Calculated properties

Q: What does scalar-relativistic CCSD(T) give for the O–Ti pair (neutral atoms, isolated) (lowest-energy state found, with respect to the isolated atoms) (remark: not checked against measurements)?
A: The interaction energy at a separation of 0.4 Å is 788.6 eV, the interaction energy at a separation of 0.45 Å is 583.4 eV, the interaction energy at a separation of 0.5 Å is 429.2 eV, the interaction energy at a separation of 0.6 Å is 228.6 eV, the interaction energy at a separation of 0.7 Å is 122.2 eV and the interaction energy at a separation of 0.8 Å is 65.89 eV.

Q: What does scalar-relativistic r2SCAN give for the Te–I pair (neutral atoms, isolated) (lowest-energy state found, with respect to the isolated atoms) (remark: not checked against measurements)?
A: The interaction energy at a separation of 1.4 Å is 68.05 eV, the interaction energy at a separation of 1.5 Å is 46.80 eV, the interaction energy at a separation of 1.6 Å is 31.74 eV, the interaction energy at a separation of 1.8 Å is 13.39 eV, the interaction energy at a separation of 2 Å is 4.302 eV and the interaction energy at a separation of 2.2 Å is 0.059 eV.